Calculations on Ta on Ti's site in rutile TiO2 (space group P42/mnm) with DFT (r2SCAN) yield a shortest Ta–O separation, defect charge 0 of 1.95 Å and a displacement of Ta from the lattice site in charge state 0 of 0.03 Å.